Simulation summary

Q: What does PBE give for ε-tricopper antimonide(100) surface (d_slab = 4.3 Å)?
A: The near-Fermi-level density of states (DOS, window half-width ≈ 0.2 eV) is 0.272 states/eV per atom.

Q: What does PBEsol give for MnP-type nickel monosilicide(001) surface (Pnma, no. 62) (d_slab = 11.2 Å)?
A: The near-Fermi-level density of states (DOS, window half-width ≈ 0.2 eV) is 0.394 states/eV per atom.

Task: estimate the PBE result for Al2Cu(001) surface (C2/m, no. 12) (d_slab = 18.0 Å).
Answer: near-Fermi-level density of states (DOS, window half-width ≈ 0.2 eV) 0.353 states/eV per atom

Q: What does PBEsol give for the (10-10) surface of Mo3CrN4 (P-3m1) (9.7 Å film) (remark: doubtful)?
A: The near-Fermi-level density of states (DOS, window half-width ≈ 0.2 eV) is 0.569 states/eV per atom.

Q: What does RPBE give for WC-type niobium nitride(11-20) surface (d_slab = 5.9 Å)?
A: The near-Fermi-level density of states (DOS, window half-width ≈ 0.2 eV) is 0.606 states/eV per atom.

Task: estimate the revPBE result for AuCuSn8 (C222, no. 21).
Answer: near-Fermi-level density of states (DOS, window half-width ≈ 0.2 eV) 0.435 states/eV per atom

Q: What does PBE+D3(BJ) give for a two-dimensional crystal of ordered Hf0.5Ti0.5SeTe (P2/m, no. 10) (2-layer)?
A: The near-Fermi-level density of states (DOS, window half-width ≈ 0.2 eV) is 0.282 states/eV per atom.

Task: estimate the PBEsol result for NaTl-type LiZn(111) surface (Fd-3m, no. 227) (d_slab = 10.5 Å) (remark: doubtful).
Answer: near-Fermi-level density of states (DOS, window half-width ≈ 0.2 eV) 0.333 states/eV per atom

Q: What does PBE give for the (110) surface of MoAs (I41md) (5.9 Å film)?
A: The near-Fermi-level density of states (DOS, window half-width ≈ 0.2 eV) is 0.730 states/eV per atom.

Q: What does PBEsol give for ordered InP0.5Sb0.5(11-20) surface (R-3m, no. 166) (d_slab = 6.0 Å)?
A: The near-Fermi-level density of states (DOS, window half-width ≈ 0.2 eV) is 0.672 states/eV per atom.

Q: What does WC give for FeMnSSe(11-20) surface (R3m, no. 160) (d_slab = 5.2 Å)?
A: The near-Fermi-level density of states (DOS, window half-width ≈ 0.2 eV) is 0.758 states/eV per atom, the spin polarization around the Fermi energy is -18.20 % and the max. atomic spin moment m_s is 3.547 μB.

Task: estimate the LDA result for α-tin monoxide (P4/nmm, no. 129).
Answer: near-Fermi-level density of states (DOS, window half-width ≈ 0.2 eV) 0.054 states/eV per atom

Q: What does PBEsol give for ScHf2C3(10-10) surface (P-3m1, no. 164) (d_slab = 5.7 Å)?
A: The near-Fermi-level density of states (DOS, window half-width ≈ 0.2 eV) is 0.769 states/eV per atom.

Task: estimate the r2SCAN result for FeNi3B4(010) surface (Amm2, no. 38) (d_slab = 5.7 Å).
Answer: near-Fermi-level density of states (DOS, window half-width ≈ 0.2 eV) 0.412 states/eV per atom, spin polarization around the Fermi energy -5.91 % and max. atomic spin moment m_s 1.990 μB

Task: estimate the PBE result for Ni2InSb (Pmn21, no. 31).
Answer: near-Fermi-level density of states (DOS, window half-width ≈ 0.2 eV) 0.382 states/eV per atom

Task: estimate the revPBE result for Hf6Al2CN(110) surface (C2/m, no. 12) (d_slab = 12.7 Å).
Answer: near-Fermi-level density of states (DOS, window half-width ≈ 0.2 eV) 0.728 states/eV per atom